Computed values

With DFT-r2SCAN, we obtain for In₄Y₂O₉ (P3̄c1, trigonal) a formation energy from the elements of -2.5 eV atom⁻¹.

With DFT-r2SCAN, we obtain for NbBa₂TlO₆ (Fm3̄m, cubic) a formation energy from the elements of -2.6 eV atom⁻¹.